Simulation summary

SrNi3Sb2 (P6/mmm); the learned potential PET-OMATPES, at its own relaxed structure and not DFT's; volume after relaxation with a machine learning potential 18.97 Å3/atom; formation energy from a machine learning potential at its own optimized geometries -0.282 eV per atom; machine-learned force field energy above the hull of competing phases at MLFF-optimised geometries 197 meV/atom
Gd3InO6 (C2/m); the learned potential PET-OMATPES, at its own relaxed structure and not DFT's; volume after relaxation with a machine learning potential 14.00 Å3/atom; formation energy from a machine learning potential at its own optimized geometries -3.232 eV per atom; machine-learned force field energy above the hull of competing phases at MLFF-optimised geometries 30 meV/atom
TiFeAs (P-62m); the learned potential PET-OMATPES, at its own relaxed structure and not DFT's; volume after relaxation with a machine learning potential 13.79 Å3/atom; formation energy from a machine learning potential at its own optimized geometries -0.641 eV per atom; machine-learned force field energy above the hull of competing phases at MLFF-optimised geometries 63 meV/atom
Mn8O9 (P-31m); the learned potential PET-OMATPES, at its own relaxed structure and not DFT's; volume after relaxation with a machine learning potential 10.94 Å3/atom; formation energy from a machine learning potential at its own optimized geometries -1.950 eV per atom; machine-learned force field energy above the hull of competing phases at MLFF-optimised geometries 31 meV/atom
SrTe2 (P4/nmm); the learned potential PET-MAD, at its own relaxed structure and not DFT's; volume after relaxation with a machine learning potential 34.14 Å3/atom; formation energy from a machine learning potential at its own optimized geometries -1.242 eV per atom; machine-learned force field energy above the hull of competing phases at MLFF-optimised geometries 143 meV/atom
Sr2PdGe2O7 (C2/c); the learned potential PET-MAD, at its own relaxed structure and not DFT's; volume after relaxation with a machine learning potential 14.39 Å3/atom; formation energy from a machine learning potential at its own optimized geometries -2.164 eV per atom; machine-learned force field energy above the hull of competing phases at MLFF-optimised geometries 42 meV/atom
Na3Ni2S2O8F3 (Fmm2); the learned potential PET-OMATPES, at its own relaxed structure and not DFT's; volume after relaxation with a machine learning potential 11.95 Å3/atom; formation energy from a machine learning potential at its own optimized geometries -1.943 eV per atom; machine-learned force field energy above the hull of competing phases at MLFF-optimised geometries 2 meV/atom
Co2FeTaO6 (R3); the learned potential PET-OMATPES, at its own relaxed structure and not DFT's; volume after relaxation with a machine learning potential 10.57 Å3/atom; formation energy from a machine learning potential at its own optimized geometries -1.908 eV per atom; machine-learned force field energy above the hull of competing phases at MLFF-optimised geometries 60 meV/atom
HfPtCu (P-62m); the learned potential PET-MAD, at its own relaxed structure and not DFT's; volume after relaxation with a machine learning potential 16.36 Å3/atom; formation energy from a machine learning potential at its own optimized geometries -0.737 eV per atom; machine-learned force field energy above the hull of competing phases at MLFF-optimised geometries 86 meV/atom
CsNp2O7 (Pba2); the learned potential PET-OMATPES, at its own relaxed structure and not DFT's; volume after relaxation with a machine learning potential 18.37 Å3/atom; formation energy from a machine learning potential at its own optimized geometries -2.751 eV per atom; machine-learned force field energy above the hull of competing phases at MLFF-optimised geometries 31 meV/atom
Rh2Ir2B (P3m1); the learned potential PET-MAD, at its own relaxed structure and not DFT's; volume after relaxation with a machine learning potential 12.62 Å3/atom; formation energy from a machine learning potential at its own optimized geometries -0.142 eV per atom; machine-learned force field energy above the hull of competing phases at MLFF-optimised geometries 64 meV/atom
Cu3S5 (P2/m); the learned potential PET-MAD, at its own relaxed structure and not DFT's; volume after relaxation with a machine learning potential 17.57 Å3/atom; formation energy from a machine learning potential at its own optimized geometries -0.119 eV per atom; machine-learned force field energy above the hull of competing phases at MLFF-optimised geometries 86 meV/atom